When a (010)-oriented surface of TaNbMoP<sub>3</sub> (Amm2, orthorhombic) (4.9 Å thin film) is calculated with r2SCAN+SOC (remark: doubtful: it includes the strain energy of another functional's geometry), the surface energy is 2.35 J/m2. We ran r2SCAN meta-GGA on Tl2PtCl6(111) (Fm-3m) (5.6 Å slab) and found that its surface energy is 0.08 J/m2. When the (001) surface of Rh8Ni (I4/mmm) (5.6 Å film) is calculated with DFT (PBEsol), the surface energy is 2.73 J/m2. When a (110)-oriented surface of Ba<sub>2</sub>CaSeO<sub>6</sub> (Fm-3m, cubic) (11.5 Å thin film) is calculated with DFT-LDA (remark: doubtful: it includes the strain energy of another functional's geometry), the surface energy is 1.34 J/m2. We ran BLYP on the (110) surface of Ta3In (P4/mmm) (9.6 Å film) (remark: doubtful: it includes the strain energy of another functional's geometry) and found that its surface energy is 1.35 J/m2. When the (010) surface of MgCdSSe (Cm) (6.3 Å film) is calculated with r2SCAN meta-GGA, the surface energy is 0.49 J/m2. When the (100) surface of Y2Pd2Cu3 (C2/m) (8.9 Å film) is calculated with r2SCAN meta-GGA, the surface energy is 1.31 J/m2. When the (110) surface of CaYCu2Ga4 (Amm2) (8.9 Å film) is calculated with r2SCAN meta-GGA, the surface energy is 1.31 J/m2. When a (010)-oriented surface of BeGeN<sub>2</sub> (Pna2<sub>1</sub>, orthorhombic) (14.8 Å thin film) is calculated with r2SCAN+rVV10, the surface energy is 2.37 J/m2. We ran PET-OMat-S (machine-learned potential) on a (10-10)-oriented surface of C14 CeOs<sub>2</sub> (P6<sub>3</sub>/mmc, hexagonal) (4.6 Å thin film) and found that its surface energy is 1.72 J/m2. When a (11-20)-oriented surface of Ag<sub>3</sub>Al<sub>4</sub> (R-3m, rhombohedral) (4.4 Å thin film) is calculated with PET-MAD-S 1.6 (machine-learned potential) (remark: doubtful: the cells may differ in a second way, such as a distortion that only some of them made, so their differences needn't come from the stated change), the surface energy is 1.05 J/m2. When a (001)-oriented surface of V<sub>5</sub>Al<sub>2</sub> (C2/m, monoclinic) (13.2 Å thin film) is calculated with DFT (PBEsol), the surface energy is 2.66 J/m2. When the (001) surface of WCr (P4/nmm) (18.0 Å film) is calculated with HSE06 hybrid DFT (remark: doubtful: it includes the strain energy of another functional's geometry), the surface energy is 4.38 J/m2. We ran r2SCAN+D3(BJ)-ATM+SOC on a (11-20)-oriented surface of Ta<sub>2</sub>AlC (R3m, rhombohedral) (4.6 Å thin film) (remark: doubtful: it includes the strain energy of another functional's geometry) and found that its surface energy is 3.08 J/m2. We ran HSE06 hybrid DFT on a (100)-oriented surface of InGaSSe (P2/m, monoclinic) (9.4 Å thin film) (remark: doubtful: it includes the strain energy of another functional's geometry) and found that its surface energy is 0.40 J/m2. We ran r2SCAN+rVV10 on a (10-10)-oriented surface of BaNi<sub>3</sub> (R-3m, rhombohedral) (11.7 Å thin film) and found that its surface energy is 1.65 J/m2. We ran DFT-LDA on the (100) surface of Ti4Nb4Zn (I4/mmm) (4.7 Å film) (remark: doubtful: it includes the strain energy of another functional's geometry) and found that its surface energy is 2.50 J/m2. When a (010)-oriented surface of Ag<sub>2</sub>Cu<sub>7</sub>Al<sub>3</sub> (Imm2, orthorhombic) (11.1 Å thin film) is calculated with r2SCAN+D3(BJ)-ATM, the surface energy is 2.05 J/m2. When the (010) surface of K5AuCl4 (C2/m) (6.7 Å film) is calculated with optPBE-vdW (remark: doubtful: it includes the strain energy of another functional's geometry), the surface energy is 0.35 J/m2. We ran PET-MAD-S 1.6 (machine-learned potential) on a (110)-oriented surface of RuPtZnAl (F-43m, cubic) (8.5 Å thin film) and found that its surface energy is 1.99 J/m2. We ran r2SCAN meta-GGA on a (101)-oriented surface of CaNiAgGe (P4/nmm, tetragonal) (11.0 Å thin film) and found that its surface energy is 0.66 J/m2. When a (010)-oriented surface of Ag<sub>6</sub>ZnGa<sub>5</sub> (C2/m, monoclinic) (4.4 Å thin film) is calculated with GAM (remark: doubtful: it includes the strain energy of another functional's geometry), the surface energy is 0.77 J/m2. When the (11-20) surface of TiMnSb (P63/mmc) (4.5 Å film) is calculated with DFT (PBEsol) (remark: doubtful), the surface energy is 1.04 J/m2. When a (11-20)-oriented surface of Hf<sub>6</sub>InN (R-3, rhombohedral) (8.4 Å thin film) is calculated with optB88-vdW (remark: doubtful: it includes the strain energy of another functional's geometry), the surface energy is 2.07 J/m2.